We ran DFT-r2SCAN on SrLaYHfO₆ (P2₁, monoclinic) and found that its ρ_calc is 6.77 g/cc, its energy relative to the most stable decomposition products is 7 meV/atom and its cohesive energy of the solid is 7.03 eV/atom.

When LiCo₄Si₈ (Pm3̄m, cubic) is calculated with DFT-r2SCAN, the magnetic moment is 0.00 μ_B/atom.

When Bi₆RuO₁₂ (P1̄, triclinic) is calculated with DFT-HSE06, the calculated Eg (direct) is 0.58 eV.

When RbZnAlF₆ (Imma, orthorhombic) is calculated with DFT-HSE06, the calculated Eg (direct) is 7.33 eV.

We ran r²SCAN+rVV10 on TlFeTe₂ (C2/m, monoclinic) and found that its calculated VBM–CBM gap is 0.42 eV. In the lab, TlFeTe2 (phase not stated) shows a band gap of 0.42 eV (electrical conductivity vs temperature).

We ran DFT-r2SCAN on Zr₂FePt (Pmma, orthorhombic) (remark: the magnetic order is undecided) and found that its magnetic moment is 0.39 μ_B/atom.

We ran r²SCAN+U on FeTaO₄ (I4₁md, tetragonal) and found that its atomic volume is 11.1 Å³ per atom.

We ran DFT-r2SCAN on Hf₅C₂ (R3̄m, rhombohedral) and found that its ρ_calc is 12.74 g/cc, its energy relative to the most stable decomposition products is 29 meV/atom, its cohesive energy of the solid is 7.35 eV/atom and its N(EF) is 0.37 per eV per atom.